{"compound": "ZnSnO3 (zinc tin trioxide)", "space_group": "R32", "system": "Ag at the Zn position (AgZn), 12.5% Ag doping", "method": "PBE", "lattice parameter a [Å]": 5.377, "lattice parameter c [Å]": 14.48, "avg. dopant–NN distance (3 neighbors) [Å]": 2.222, "relative change in volume per atom [%]": 1.590}